crystal & space group & case & method & remark & result \\
\hline
InTi3S6 & P-3m1, No. 164 & neutral S_{i}, 30 atoms/cell & DFT (r2SCAN) & doubtful: the cells may differ in a second way, such as a distortion that only some of them made, so their differences needn't come from the stated change & density of states within about 0.4 eV of the Fermi level 0.349 states/eV per atom \\
Al5InN3As3 & Cm, No. 8 & neutral Al_{As} (site 2 of 3), 36-atom supercell, referenced to the pure elements & r2SCAN+D3(BJ) & doubtful: it includes the strain energy of another functional's geometry & defect formation energy 3.0 eV \\